First-principles data

When the gas-phase dissociation Ti(MeCp)I3 → Ti(MeCp)I2 + I is calculated with r2SCAN-D4//ωB97X-D3(BJ) (remark: not checked against measurements), the bond dissociation energy at 0 K is 2.44 eV.
When the gas-phase dissociation V(O)Me → VO + CH3 is calculated with CCSD(T)//ωB97X-D3(BJ) (remark: not checked against measurements; some of this molecule's thresholds have a large triples correction), the bond dissociation energy at 0 K is 2.37 eV.
When the gas-phase dissociation GaH2(NEtMe) → GaH2 + NEtMe is calculated with ωB97M-V//ωB97X-D3(BJ) (remark: not checked against measurements), the bond dissociation energy at 0 K is 3.36 eV.
When cleavage of the RuH(CO)–H bond in gas-phase RuH2(CO) is calculated with ωB97M-V//ωB97X-D3(BJ) (remark: not checked against measurements), the bond dissociation energy at 0 K is 2.85 eV.
When cleavage of the Ru(O)H–H bond in gas-phase Ru(O)H2 is calculated with r2SCAN-D4//ωB97X-D3(BJ) (remark: not checked against measurements), the bond dissociation energy at 0 K is 2.80 eV.
We ran r2SCAN-D4//ωB97X-D3(BJ) on the gas-phase dissociation SbO2(OH) → SbO(OH) + O (remark: not checked against measurements) and found that its bond dissociation energy at 0 K is 2.35 eV.
We ran B2GP-PLYP-D3(BJ)//ωB97X-D3(BJ) on the gas-phase dissociation W(CO)3(N2) → W(CO)2(N2) + CO (remark: not checked against measurements) and found that its bond dissociation energy at 0 K is 2.54 eV.
We ran CCSD(T)//ωB97X-D3(BJ) on cleavage of the MoCl2Br2–Br bond in gas-phase MoCl2Br3 (remark: not checked against measurements; some of this molecule's thresholds have a large triples correction) and found that its bond dissociation energy at 0 K is 1.26 eV.